Computed values

* AlRu₄SiTaTi (space group #123), temperature: 300: r2SCAN (remark: without scattering by electrons) r2SCAN Boltzmann-transport lattice thermal conductivity κl along the best-conducting direction at room temperature 19.89 W/m·K, average lattice thermal conductivity κL at room temperature without isotope scattering (Boltzmann transport equation, r2SCAN) 21.52 W/m·K, r2SCAN-BTE κl ∥ a at room temperature 19.89 W/m·K, phonon thermal conductivity along b at room temperature from r²SCAN Boltzmann transport calculations 19.89 W/m·K, lattice contribution to the c-axis thermal conductivity at room temperature from Boltzmann transport theory at the r2SCAN level 16.83 W/m·K
* GeS2 (space group P-4m2), temperature: 300: r²SCAN+rVV10 r2SCAN Boltzmann-transport lattice thermal conductivity κl along the best-conducting direction at room temperature 37.45 W/m·K, average lattice thermal conductivity κL at room temperature without isotope scattering (Boltzmann transport equation, r2SCAN) 26.74 W/m·K, relative weight of four-phonon processes in the scattering of heat-conducting phonons at room temperature (r2SCAN Boltzmann transport) 8.0 %, Λ50 at room temperature (phonon BTE, r2SCAN) 54.4 nm, r2SCAN-BTE κl ∥ a at room temperature 37.45 W/m·K, phonon thermal conductivity along b at room temperature from r²SCAN Boltzmann transport calculations 37.45 W/m·K
* Be₂Se₃Zn (space group #44), temperature: 300: r2SCAN r2SCAN Boltzmann-transport lattice thermal conductivity κl along the best-conducting direction at room temperature 28.64 W/m·K, average lattice thermal conductivity κL at room temperature without isotope scattering (Boltzmann transport equation, r2SCAN) 26.43 W/m·K, relative weight of four-phonon processes in the scattering of heat-conducting phonons at room temperature (r2SCAN Boltzmann transport) 6.4 %, Λ50 at room temperature (phonon BTE, r2SCAN) 182.3 nm, r2SCAN-BTE κl ∥ a at room temperature 20.91 W/m·K, phonon thermal conductivity along b at room temperature from r²SCAN Boltzmann transport calculations 28.64 W/m·K
* Mo₃S₈W (space group #59): r²SCAN+rVV10 r2SCAN Boltzmann-transport lattice thermal conductivity κl along the best-conducting direction at room temperature 69.81 W/m·K
* CF₂Y₂ (space group #186), temperature: 300: r2SCAN r2SCAN Boltzmann-transport lattice thermal conductivity κl along the best-conducting direction at room temperature 7.51 W/m·K, average lattice thermal conductivity κL at room temperature without isotope scattering (Boltzmann transport equation, r2SCAN) 5.70 W/m·K, relative weight of four-phonon processes in the scattering of heat-conducting phonons at room temperature (r2SCAN Boltzmann transport) 9.6 %, Λ50 at room temperature (phonon BTE, r2SCAN) 10.8 nm, r2SCAN-BTE κl ∥ a at room temperature 7.51 W/m·K, phonon thermal conductivity along b at room temperature from r²SCAN Boltzmann transport calculations 7.51 W/m·K
* AuBa₂P (space group #63): r²SCAN+rVV10 r2SCAN Boltzmann-transport lattice thermal conductivity κl along the best-conducting direction at room temperature 0.78 W/m·K
* Cs₂CuTe₄V (space group #29), temperature: 300: r2SCAN r2SCAN Boltzmann-transport lattice thermal conductivity κl along the best-conducting direction at room temperature 0.21 W/m·K, average lattice thermal conductivity κL at room temperature without isotope scattering (Boltzmann transport equation, r2SCAN) 0.20 W/m·K, relative weight of four-phonon processes in the scattering of heat-conducting phonons at room temperature (r2SCAN Boltzmann transport) 14.8 %, Λ50 at room temperature (phonon BTE, r2SCAN) 10.6 nm, r2SCAN-BTE κl ∥ a at room temperature 0.19 W/m·K, phonon thermal conductivity along b at room temperature from r²SCAN Boltzmann transport calculations 0.18 W/m·K
* zinc-blende AlAs (space group F-43m), temperature: 300: r2SCAN r2SCAN Boltzmann-transport lattice thermal conductivity κl along the best-conducting direction at room temperature 102.14 W/m·K, average lattice thermal conductivity κL at room temperature without isotope scattering (Boltzmann transport equation, r2SCAN) 102.14 W/m·K, relative weight of four-phonon processes in the scattering of heat-conducting phonons at room temperature (r2SCAN Boltzmann transport) 17.8 %, Λ50 at room temperature (phonon BTE, r2SCAN) 413.7 nm, r2SCAN-BTE κl ∥ a at room temperature 102.14 W/m·K, phonon thermal conductivity along b at room temperature from r²SCAN Boltzmann transport calculations 102.14 W/m·K; vs measured: thermal conductivity = 84 W/(m K) (sphalerite, 300 K)
* SiB4O8 (space group C2), temperature: 300: r2SCAN r2SCAN Boltzmann-transport lattice thermal conductivity κl along the best-conducting direction at room temperature 61.13 W/m·K, average lattice thermal conductivity κL at room temperature without isotope scattering (Boltzmann transport equation, r2SCAN) 54.99 W/m·K, relative weight of four-phonon processes in the scattering of heat-conducting phonons at room temperature (r2SCAN Boltzmann transport) 3.4 %, Λ50 at room temperature (phonon BTE, r2SCAN) 260.1 nm, r2SCAN-BTE κl ∥ a at room temperature 60.81 W/m·K, phonon thermal conductivity along b at room temperature from r²SCAN Boltzmann transport calculations 48.46 W/m·K
* S₃SeZn₄ (space group #121), temperature: 300: r2SCAN r2SCAN Boltzmann-transport lattice thermal conductivity κl along the best-conducting direction at room temperature 23.75 W/m·K, average lattice thermal conductivity κL at room temperature without isotope scattering (Boltzmann transport equation, r2SCAN) 24.12 W/m·K, relative weight of four-phonon processes in the scattering of heat-conducting phonons at room temperature (r2SCAN Boltzmann transport) 16.0 %, Λ50 at room temperature (phonon BTE, r2SCAN) 256.1 nm, r2SCAN-BTE κl ∥ a at room temperature 22.15 W/m·K, phonon thermal conductivity along b at room temperature from r²SCAN Boltzmann transport calculations 22.15 W/m·K
* Cs2K2PdPtC4 (space group P41212), temperature: 300: r2SCAN r2SCAN Boltzmann-transport lattice thermal conductivity κl along the best-conducting direction at room temperature 2.15 W/m·K, average lattice thermal conductivity κL at room temperature without isotope scattering (Boltzmann transport equation, r2SCAN) 1.60 W/m·K, relative weight of four-phonon processes in the scattering of heat-conducting phonons at room temperature (r2SCAN Boltzmann transport) 19.6 %, Λ50 at room temperature (phonon BTE, r2SCAN) 3.7 nm, r2SCAN-BTE κl ∥ a at room temperature 2.15 W/m·K, phonon thermal conductivity along b at room temperature from r²SCAN Boltzmann transport calculations 2.15 W/m·K
* B3 MgS, temperature: 300: r²SCAN+rVV10 r2SCAN Boltzmann-transport lattice thermal conductivity κl along the best-conducting direction at room temperature 42.00 W/m·K, average lattice thermal conductivity κL at room temperature without isotope scattering (Boltzmann transport equation, r2SCAN) 44.37 W/m·K, relative weight of four-phonon processes in the scattering of heat-conducting phonons at room temperature (r2SCAN Boltzmann transport) 11.9 %, Λ50 at room temperature (phonon BTE, r2SCAN) 61.9 nm, r2SCAN-BTE κl ∥ a at room temperature 42.00 W/m·K, phonon thermal conductivity along b at room temperature from r²SCAN Boltzmann transport calculations 42.00 W/m·K
* ScSbO4 (space group Cmmm), temperature: 300: r2SCAN r2SCAN Boltzmann-transport lattice thermal conductivity κl along the best-conducting direction at room temperature 52.42 W/m·K, average lattice thermal conductivity κL at room temperature without isotope scattering (Boltzmann transport equation, r2SCAN) 34.58 W/m·K, relative weight of four-phonon processes in the scattering of heat-conducting phonons at room temperature (r2SCAN Boltzmann transport) 3.7 %, Λ50 at room temperature (phonon BTE, r2SCAN) 66.0 nm, r2SCAN-BTE κl ∥ a at room temperature 20.11 W/m·K, phonon thermal conductivity along b at room temperature from r²SCAN Boltzmann transport calculations 30.62 W/m·K
* HgTe₂Zn (space group #122), temperature: 300: r²SCAN+rVV10 r2SCAN Boltzmann-transport lattice thermal conductivity κl along the best-conducting direction at room temperature 1.13 W/m·K, average lattice thermal conductivity κL at room temperature without isotope scattering (Boltzmann transport equation, r2SCAN) 1.08 W/m·K, relative weight of four-phonon processes in the scattering of heat-conducting phonons at room temperature (r2SCAN Boltzmann transport) 30.6 %, Λ50 at room temperature (phonon BTE, r2SCAN) 40.8 nm, r2SCAN-BTE κl ∥ a at room temperature 1.04 W/m·K, phonon thermal conductivity along b at room temperature from r²SCAN Boltzmann transport calculations 1.04 W/m·K
* AlLa₂O₆Sc (space group #14), temperature: 300: r2SCAN r2SCAN Boltzmann-transport lattice thermal conductivity κl along the best-conducting direction at room temperature 5.19 W/m·K, average lattice thermal conductivity κL at room temperature without isotope scattering (Boltzmann transport equation, r2SCAN) 4.74 W/m·K, relative weight of four-phonon processes in the scattering of heat-conducting phonons at room temperature (r2SCAN Boltzmann transport) 7.0 %, Λ50 at room temperature (phonon BTE, r2SCAN) 34.7 nm, r2SCAN-BTE κl ∥ a at room temperature 5.19 W/m·K, phonon thermal conductivity along b at room temperature from r²SCAN Boltzmann transport calculations 4.90 W/m·K
* ilmenite-type O₃SnZn, temperature: 300: r²SCAN+rVV10 r2SCAN Boltzmann-transport lattice thermal conductivity κl along the best-conducting direction at room temperature 8.46 W/m·K, average lattice thermal conductivity κL at room temperature without isotope scattering (Boltzmann transport equation, r2SCAN) 8.05 W/m·K, relative weight of four-phonon processes in the scattering of heat-conducting phonons at room temperature (r2SCAN Boltzmann transport) 12.0 %, Λ50 at room temperature (phonon BTE, r2SCAN) 54.8 nm, r2SCAN-BTE κl ∥ a at room temperature 8.46 W/m·K, phonon thermal conductivity along b at room temperature from r²SCAN Boltzmann transport calculations 8.46 W/m·K
* AlO₄Sb (space group #65), temperature: 300: r2SCAN r2SCAN Boltzmann-transport lattice thermal conductivity κl along the best-conducting direction at room temperature 58.38 W/m·K, average lattice thermal conductivity κL at room temperature without isotope scattering (Boltzmann transport equation, r2SCAN) 44.40 W/m·K, relative weight of four-phonon processes in the scattering of heat-conducting phonons at room temperature (r2SCAN Boltzmann transport) 2.5 %, Λ50 at room temperature (phonon BTE, r2SCAN) 72.6 nm, r2SCAN-BTE κl ∥ a at room temperature 27.74 W/m·K, phonon thermal conductivity along b at room temperature from r²SCAN Boltzmann transport calculations 45.66 W/m·K
* GeLaO₆Sb (space group #149), temperature: 300, grain: 20: r2SCAN r2SCAN Boltzmann-transport lattice thermal conductivity κl along the best-conducting direction at room temperature 10.07 W/m·K, average lattice thermal conductivity κL at room temperature without isotope scattering (Boltzmann transport equation, r2SCAN) 9.28 W/m·K, relative weight of four-phonon processes in the scattering of heat-conducting phonons at room temperature (r2SCAN Boltzmann transport) 4.3 %, Λ50 at room temperature (phonon BTE, r2SCAN) 30.2 nm, r2SCAN-BTE κl ∥ a at room temperature 10.07 W/m·K, phonon thermal conductivity along b at room temperature from r²SCAN Boltzmann transport calculations 10.07 W/m·K
* Ni5Al6O14 (space group C2/m), temperature: 300: r2SCAN (remark: without scattering by spins) r2SCAN Boltzmann-transport lattice thermal conductivity κl along the best-conducting direction at room temperature 21.82 W/m·K, average lattice thermal conductivity κL at room temperature without isotope scattering (Boltzmann transport equation, r2SCAN) 15.20 W/m·K, r2SCAN-BTE κl ∥ a at room temperature 13.10 W/m·K, phonon thermal conductivity along b at room temperature from r²SCAN Boltzmann transport calculations 21.82 W/m·K, lattice contribution to the c-axis thermal conductivity at room temperature from Boltzmann transport theory at the r2SCAN level 9.68 W/m·K
* BeNO₂P (space group #9), temperature: 300: r2SCAN r2SCAN Boltzmann-transport lattice thermal conductivity κl along the best-conducting direction at room temperature 59.89 W/m·K, average lattice thermal conductivity κL at room temperature without isotope scattering (Boltzmann transport equation, r2SCAN) 52.40 W/m·K, relative weight of four-phonon processes in the scattering of heat-conducting phonons at room temperature (r2SCAN Boltzmann transport) 7.0 %, Λ50 at room temperature (phonon BTE, r2SCAN) 124.4 nm, r2SCAN-BTE κl ∥ a at room temperature 53.00 W/m·K, phonon thermal conductivity along b at room temperature from r²SCAN Boltzmann transport calculations 47.36 W/m·K
* MoO₁₂Sm₆ (space group #148), temperature: 300: r2SCAN r2SCAN Boltzmann-transport lattice thermal conductivity κl along the best-conducting direction at room temperature 4.16 W/m·K, average lattice thermal conductivity κL at room temperature without isotope scattering (Boltzmann transport equation, r2SCAN) 3.51 W/m·K, relative weight of four-phonon processes in the scattering of heat-conducting phonons at room temperature (r2SCAN Boltzmann transport) 7.9 %, Λ50 at room temperature (phonon BTE, r2SCAN) 53.5 nm, r2SCAN-BTE κl ∥ a at room temperature 3.16 W/m·K, phonon thermal conductivity along b at room temperature from r²SCAN Boltzmann transport calculations 3.16 W/m·K
* N₂O₅Ti₄ (space group #2), temperature: 300: r2SCAN r2SCAN Boltzmann-transport lattice thermal conductivity κl along the best-conducting direction at room temperature 3.79 W/m·K, average lattice thermal conductivity κL at room temperature without isotope scattering (Boltzmann transport equation, r2SCAN) 3.32 W/m·K, relative weight of four-phonon processes in the scattering of heat-conducting phonons at room temperature (r2SCAN Boltzmann transport) 12.2 %, Λ50 at room temperature (phonon BTE, r2SCAN) 24.4 nm, r2SCAN-BTE κl ∥ a at room temperature 3.36 W/m·K, phonon thermal conductivity along b at room temperature from r²SCAN Boltzmann transport calculations 3.23 W/m·K
* YSc5N6 (space group C2/m): r2SCAN r2SCAN Boltzmann-transport lattice thermal conductivity κl along the best-conducting direction at room temperature 14.84 W/m·K, r2SCAN lattice thermal conductivity for 50 nm grains normalized to the bulk value at room temperature 49 %
* GeHfO₄ (space group #65), temperature: 300: r2SCAN r2SCAN Boltzmann-transport lattice thermal conductivity κl along the best-conducting direction at room temperature 25.13 W/m·K, average lattice thermal conductivity κL at room temperature without isotope scattering (Boltzmann transport equation, r2SCAN) 21.16 W/m·K, relative weight of four-phonon processes in the scattering of heat-conducting phonons at room temperature (r2SCAN Boltzmann transport) 4.1 %, Λ50 at room temperature (phonon BTE, r2SCAN) 51.4 nm, r2SCAN-BTE κl ∥ a at room temperature 16.79 W/m·K, phonon thermal conductivity along b at room temperature from r²SCAN Boltzmann transport calculations 20.95 W/m·K